Mn3FeNi2(110) [P4/mmm], thickness t = 4.0 Å by DFT-PBEsol => surface energy 2.37 J/m²
Ga5AlP4Sb2 [Cm] by DFT-HSE06 => theoretical band gap 0.63 eV
TaAs [I41md], Hf_{Ta} center, site fraction 1/18 by DFT-PBEsol (remark: doubtful) => substitution energy -0.76 eV
Y2PtSi(010) [Amm2], thickness t = 7.9 Å by TASK => theoretical band gap 0.00 eV
Zr2ScPt3Zn3 [Amm2] by DFT-PBEsol => theoretical band gap 0.00 eV
Ti4InN3 [P63/mmc], P substituting for N (site 2 of 2), 16.7% P by r²SCAN+D3(BJ)-ATM => theoretical gap between filled and empty levels 0.000 eV
Cr2PdTe6 [P-31m] by PBEsol+SOC => density of states within about 0.2 eV of the Fermi level 0.427 states/eV per atom, largest spin moment on one atom 2.778 μB, largest orbital moment on one atom, in size 0.016 μB
MgPd5 [R32], Ag_{Pd} center (next to 2 Mg and 10 Pd), site fraction 1/20 by DFT-r2SCAN => density of states within about 0.4 eV of the Fermi level 1.109 states/eV per atom
Cu2ZnSnS4 [I-4], P substituting for Zn, 1 in 4 by DFT-PBEsol => substitution energy 3.15 eV
Sb6STe8 [Cm] by PET-OMAD-S+D3(BJ) (machine-learned potential) => shear modulus (Hill average) 20.22 GPa, Young's modulus (Hill average) 52.98 GPa, Poisson's ratio (Hill average) 0.310
SrAg2GeSi [I4mm] by DFT-r2SCAN => energy of formation -0.34 eV per atom
SnGeBi4Te8, Sb_{Bi} center (site 1 of 2) in a sheet, 12.5% Sb substitution by DFT-PBEsol => electron affinity 4.31 eV
Co3Cu3S8 [R-3m], Fe_{Cu} center (6-fold site), site fraction 1/6 by DFT-PBEsol => lattice constant a 6.619 Å, lattice constant c 16.30 Å, mean distance from the doped site to its 6 nearest neighbours 2.232 Å, change in volume per atom -1.039 %
2H-SnS2, Ag_{Sn} center, site fraction 1/9 by r²SCAN+rVV10 => net spin moment of the cell 1 μB, largest spin moment on one atom 0.195 μB
Ga4BP5(11-20) [R3m], thickness t = 7.4 Å by DFT-HSE06 => theoretical band gap 1.75 eV
TiCoAl(100) [I4mm], thickness t = 8.5 Å by DFT-r2SCAN => work function 3.86 eV
VHf2Se6 [P-31m] by rVV10 => density of states within about 0.4 eV of the Fermi level 0.472 states/eV per atom, spin polarisation near the Fermi level 72.11 %, largest spin moment on one atom 1.352 μB
Mo3IrPt2 [P2/m] by DFT (LDA) => theoretical band gap 0.00 eV
CsAgS3(110) [C2/c], thickness t = 10.3 Å by DFT-PBEsol (remark: doubtful: a label or description may not fit the structure that was computed) => electron affinity 3.29 eV
TiAg, (101)-oriented slab, approximately 14 Å thick by HSEsol => density of states within about 0.2 eV of the Fermi level 0.421 states/eV per atom
ordered Mg1.5Zn1.5La(11-20) [R3m], thickness t = 7.5 Å by DFT-r2SCAN => density of states within about 0.2 eV of the Fermi level 0.672 states/eV per atom
CaRhGe2 [C2/m], neutral V_{Ge} center (site 3 of 3), 32-atom simulation cell by DFT-PBEsol => density of states within about 0.4 eV of the Fermi level 0.498 states/eV per atom
ZnTa2O6 [P42/mnm] by optB86b-vdW => theoretical widest gap near the Fermi level 2.949 eV, theoretical gap between filled and empty levels 2.949 eV [experiment: ZnTa2O6 (Pbcn): band gap = 4.36 eV]
TaNb4Si3(101) [I4/mcm], thickness t = 9.0 Å by PET-OMat-S (machine-learned potential) => surface energy 2.16 J/m²
Sc3Rh2In3 [P-62m], Al substituting for In, 1 in 9 by rev-vdW-DF2 (remark: doubtful: it includes the strain energy of another functional's geometry) => substitution energy -0.01 eV
Ba2Sr3Ga5Sn [P-6m2], Sb_{Sn} center, site fraction 1/4 by OFR2 (remark: doubtful) => density of states within about 0.4 eV of the Fermi level 0.302 states/eV per atom
Ti3Zr2C2N3(100) [C2/m], thickness t = 4.5 Å by DFT-r2SCAN => theoretical band gap 0.00 eV
CeSbTe [P4/nmm], (101) surface, 7.8 Å film by DFT-PBEsol => surface energy 0.78 J/m²
Au3Ag4In5 [Cm] by DFT-PBEsol => density of states within about 0.4 eV of the Fermi level 0.277 states/eV per atom
RuCo2NiAl4 [P4/mmm], neutral V_{Al} center, 32 atoms per supercell, pure elements as reference by DFT-PBEsol => defect formation energy 3.65 eV
IrGeP [Pmn21], neutral Ge-on-Ir antisite, 24-atom cell, from the pure elements by r²SCAN-L (remark: doubtful: it includes the strain energy of another functional's geometry) => defect formation energy 3.73 eV
In3Al2N4As(11-20) [R3m], thickness t = 7.0 Å by r²SCAN+SOC => electron affinity 4.51 eV